Compound, Space group, Functional, Atomic volume [Å^3/atom]
MgSc2Ni, P4/mmm, r2SCAN+rVV10, 19.3